Computed values

AlAs [No. 216], stretched along [100], otherwise unconstrained
functional: PBEsol
remark: not checked against measurements
engineering strain at the peak of the tensile stress–strain curve: 30 %

TiSi₂ [No. 70], C54-type structure, setting with b < a < c, [010] tensile loading, remaining stresses relaxed to zero
functional: PBEsol
remark: not checked against measurements
engineering strain at the peak of the tensile stress–strain curve: 20 %

LiTaO₃ [No. 161], LiNbO₃-type, uniaxial tension along [101̄0], other stress components relaxed
functional: PBEsol
remark: not checked against measurements
engineering strain at the peak of the tensile stress–strain curve: 9.3 %

Al₂O₃ [No. 167], α-Al2O3 structure type, tensile axis ∥ [101̄0], other σij = 0
functional: r2SCAN
remark: not checked against measurements
engineering strain at the peak of the tensile stress–strain curve: 10.8 %

InSb [No. 216], stretched along [111], otherwise unconstrained
functional: PBEsol
remark: not checked against measurements
engineering strain at the peak of the tensile stress–strain curve: 18.8 %

TiN [No. 225], stretched along [110], otherwise unconstrained
functional: RPBE
remark: not checked against measurements; in r2SCAN an instability sets in before the peak
engineering strain at the peak of the tensile stress–strain curve: 32.5 %

RuAl [No. 221], stretched along [110], otherwise unconstrained
functional: r2SCAN
remark: not checked against measurements; run without spin, though a magnetic state lies lower at the highest stress; in r2SCAN an instability sets in before the peak
engineering strain at the peak of the tensile stress–strain curve: 27.5 %

MoP [P-6m2], WC-type structure, in tension along [2-1-10], other stresses relaxed
functional: PBEsol
remark: not checked against measurements
engineering strain at the peak of the tensile stress–strain curve: 15 %